According to r2SCAN meta-GGA, BaAuSeF (Cmme) (at 300 K) has a lattice component of thermal conductivity (κ_l) of 1.4 W/(m K), a monoisotopic lattice thermal conductivity of 1.4 W/(m K), a lattice thermal conductivity at a grain size of 100 nm of 1.0 W/(m K), a phonon thermal diffusivity of 0.83 mm²/s, an isochoric heat capacity per unit volume of 1.68 MJ/(m³ K) and a heat-capacity-weighted phonon–phonon linewidth in per cent of frequency of 6.1.
According to r²SCAN+U+rVV10, V3O7 (Pmmn) (T/K = 300) has a cubic anharmonic force as a percentage of the harmonic force at classical thermal displacements of 15, a % of heat-carrying phonon scattering from 4ph processes of 9 and a tunnelling contribution as a percentage of thermal conductivity of 6.
According to r2SCAN meta-GGA, LaCr4Se8 (R-3m) has an rms vibrational amplitude of lanthanum in the c direction at 298 K of 0.095 Å, a square root of the mean-square displacement (MSD) of La along an axis normal to c at 298 K of 0.119 Å, an rms vibrational amplitude of chromium in the c direction at 298 K of 0.109 Å, a square root of the mean-square displacement (MSD) of Cr along an axis normal to c at 298 K of 0.097 Å, an rms vibrational amplitude of selenium in the c direction at 298 K of 0.108 Å and a square root of the mean-square displacement (MSD) of Se along an axis normal to c at 298 K of 0.100 Å.
According to r2SCAN meta-GGA, Al2ZnSiO6 (C2/c) (T/K = 300) has a median mean free path of heat-carrying phonons of 19 nm, a median heat-carrier speed of 3.0 km/s and a median phonon scattering time for heat-carrying modes of 6.3 ps.
At the r2SCAN meta-GGA level, α-BiB3O6 (C2) (remark: signs depend on the cell's orientation) shows a Pockels coefficient r61 of -3.49 pm/V, a Pockels coefficient r12 of -2.40 pm/V, a Pockels coefficient r41 of 2.10 pm/V, a Pockels coefficient r22 of -2.10 pm/V, a Pockels coefficient r63 of 1.91 pm/V and a Pockels coefficient r32 of -1.40 pm/V.
According to HSE06 + spin-orbit coupling, mobile electrons in Ca3N2 (C2/m) has a Seebeck coefficient α for a doping density of 1e+18/cm³ at 300 K of -338 μV/K, a Seebeck coefficient α for a doping density of 1e+19/cm³ at 300 K of -155 μV/K and a Seebeck coefficient α for a doping density of 1e+20/cm³ at 300 K of -45 μV/K.
According to r2SCAN meta-GGA, BiAsO4 (I41/a) (T/K = 300) has a single-grain lattice thermal conductivity κ_l (a axis, 100 nm grain) of 2.4 W/(m K), a κ_L along b in a single 100 nm grain of 2.4 W/(m K) and an intragranular κ_lat along the c axis (grain size 100 nm) of 1.7 W/(m K).
At the r²SCAN+rVV10 level, Nb2PS10 (P21212) shows a S a-axis RMS displacement at 298 K of 0.113 Å, an rms vibrational amplitude of S in the b direction at 298 K of 0.135 Å and an rms vibrational amplitude of sulfur in the c direction at 298 K of 0.145 Å.